r2SCAN meta-GGA run on La3Co2Sn4 [C2/m] finished: 44 component of the elastic stiffness tensor in Voigt notation = 36.1 GPa, 55 component of the elastic stiffness tensor in Voigt notation = 26.5 GPa, 66 component of the elastic stiffness tensor in Voigt notation = 56.4 GPa, 15 component of the elastic stiffness tensor in Voigt notation = 9.6 GPa, 25 component of the elastic stiffness tensor in Voigt notation = 6.4 GPa, 35 component of the elastic stiffness tensor in Voigt notation = -9.3 GPa
r²SCAN+U shifted to the HSE06 gap run on As₂FeMgO₇ [P2₁/c] finished: calculated onset energy in excess of the band gap Eg = 1.86 eV, threshold energy for direct absorption of 10 per micrometer = 5.44 eV, absorption coefficient at 589 nm from direct transitions = 0.00 per μm, photovoltaic efficiency limit of a 0.5 μm film from direct optical transitions = 0.4 %
r2SCAN meta-GGA run on SrAl2Si2 [P-3m1] finished: zz component of the Sr electric-field-gradient tensor in its principal axis system = -1.20 ×10²¹ V/m², Sr-site field-gradient asymmetry parameter = 0.00, Sr NQCC (absolute value) = 8.86 MHz, highest-frequency Sr NQR line = 1.48 MHz, zz component of the Al electric-field-gradient tensor in its principal axis system = 0.29 ×10²¹ V/m², Al-site field-gradient asymmetry parameter = 0.00
r2SCAN meta-GGA run on BiFeO₆Sb [P312], 121Sb Mössbauer spectroscopy finished: Sb Mössbauer shift δ (w.r.t. InSb) = 7.80 mm/s, Mössbauer quadrupole coupling of antimony = -1.52 mm/s, zz component of the Sb electric-field-gradient tensor in its principal axis system = 3.46 ×10²¹ V/m², Sb-site field-gradient asymmetry parameter = 0.00
r2SCAN meta-GGA run on BiO₈Sr₆ [Fm3̄m] finished: 11 component of the elastic stiffness tensor in Voigt notation = 161 GPa, 12 component of the elastic stiffness tensor in Voigt notation = 48.2 GPa, 44 component of the elastic stiffness tensor in Voigt notation = 47.7 GPa
r²SCAN+rVV10 run on Br₈In₂NaPa [P2/m] finished: indium 5s occupation number per atom = 1.9, VBM-referenced center of mass of the occupied In 5s partial DOS = -2.60 eV, indium 5p occupation number per atom = 0.9, protactinium 6d occupation number per atom = 2.6, protactinium 5f occupation number per atom = 1.7, VBM-referenced center of mass of the occupied Pa 5f partial DOS = -2.72 eV
r2SCAN meta-GGA run on Y2Au2Al3 [C2/m] (remark: metallic, and in good metals electrons carry most of the heat) finished: ratio of bulk to shear moduli (K/G) = 1.80, longitudinal speed of sound = 4.80 km/s, transverse sound velocity = 2.71 km/s, average sound velocity = 3.02 km/s, Debye characteristic temperature = 330 K, κL,min = 0.77 W m-1 K-1
HSE06 hybrid DFT run on Au₂HgO₄ [I4₁/a] finished: calculated direct gap Eg^dir = 2.12 eV, calculated band gap including spin-orbit coupling = 2.09 eV, calculated lowest direct energy gap with spin–orbit effects = 2.09 eV
GW (G₀W₀@r²SCAN) run on Ga₂SiTe [I4̄2d] finished: calculated energy gap = 1.57 eV
r2SCAN meta-GGA run on AuLa₂Ni₃Sb₄ [P4̄m2] finished: average interband contribution to Im(ε) in the 800–2500 nm range = 33
r2SCAN meta-GGA run on LuOs3B2 [P6/mmm] finished: partial DOS of Lu 5d states at EF per eV and Lu atom = 0.15, partial DOS of Lu 4f states at EF per eV and Lu atom = 0.006, partial DOS of Os 5d states at EF per eV and Os atom = 0.74, partial DOS of B 2p states at EF per eV and B atom = 0.10
r2SCAN meta-GGA run on O₆RhScSr₂ [Fm3̄m] finished: plasma frequency = 2.07 eV, Fermi-surface rms average of vF = 2.63 ×10⁵ m/s, ρλ = 32.5 ×10⁻¹⁶ Ω m², degree of spin polarization of the current = -100 %